{"formula": "Sr2GeC3H2", "sg": "R-3m", "xc": "phonons alone in r2SCAN, at 300 K", "r2SCAN electron mean free path at room temperature [nm]": 14.8}
{"formula": "ordered PbBr0.5Cl1.5", "sg": "#26", "xc": "r2SCAN+rVV10", "pressure derivative of the average refractive index (dn/dP) [10⁻³ per GPa]": 33.10, "maximum stress-optic coefficient [per TPa]": 24.44, "maximum M_2 (longitudinal acoustic mode) [10⁻¹⁵ s³/kg]": 78.76, "max. Brillouin FOM (n⁷p²/ρv) [10⁻⁹ m² s/kg]": 1104}
{"formula": "Sn(NH3)Br2", "sg": "#8", "xc": "hybrid DFT (HSE06)", "computed smallest direct gap [eV]": 3.41}
{"formula": "TcRuOs7C", "sg": "P3m1", "xc": "DFT (r2SCAN)", "cell volume per atom [Å³ per atom]": 13.1}